First-principles data

We ran PBEsol, from the optical spectrum on trigonal Cs4CdC16 (P-3m1, #164) (wavelength: 633, thickness: 10) and found that its ħω_p (Drude) is 2.75 eV. We ran r²SCAN+rVV10, from the optical spectrum on La3ScBi2Sb3 (P63/mcm) (wavelength: 633, thickness: 10) and found that its ħω_p (Drude) is 3.73 eV. When cubic K2Au (Fm-3m, #225) is calculated with r²SCAN, from the optical spectrum, the ħω_p (Drude) is 2.21 eV. We ran r²SCAN+rVV10, from the optical spectrum on CsKAu2 (P-6m2) and found that its ħω_p (Drude) is 2.94 eV.